Computed values

* NbTa2 (I4/mmm, No. 139): DFT-PBEsol elastic Debye temperature θD 261.4 K
* ordered In0.8Al0.2P0.8As0.2 (Imm2, No. 44): PET-OMAD-S (machine-learned potential) elastic Debye temperature θD 296.0 K
* Al2InP3 (I-4m2, No. 119): DFT-r2SCAN elastic Debye temperature θD 438.3 K
* RuW2Ta2 (C2/m, No. 12): DFT-PBEsol elastic Debye temperature θD 344.1 K
* InFrO2 (I-42d, No. 122): DFT-PBEsol elastic Debye temperature θD 184.3 K
* Rb4Br2IClF4 (Amm2, No. 38): DFT-PBEsol elastic Debye temperature θD 154.0 K
* ordered Cd0.75Hg0.25S0.75Te0.25 (Cm, No. 8): Stillinger-Weber (force field) elastic Debye temperature θD 251.3 K
* ZnSc2O4 (R3m, No. 160): SOGGA11 elastic Debye temperature θD 497.3 K
* K4H3Br (Pmmm, No. 47): DFT-PBEsol elastic Debye temperature θD 248.7 K
* Zn4Hg2Se2TeS3 (C2): DFT-PBEsol elastic Debye temperature θD 227.0 K, hole effective mass mh* harmonically averaged over directions 0.147 m0
* Sr3Se2Te (P-3m1, No. 164): SOGGA elastic Debye temperature θD 245.1 K
* ordered Ga0.25Al0.75As0.75Sb0.25 (Amm2, No. 38): DFT-PBEsol elastic Debye temperature θD 334.4 K